Computed values

At the an optimally tuned hybrid (PBE-based, with a spin-orbit correction) level, orthorhombic Ba1 F5 Ga1 [#19] shows a calculated smallest vertical gap minus fundamental gap at the optimally tuned hybrid level of 0.00 eV.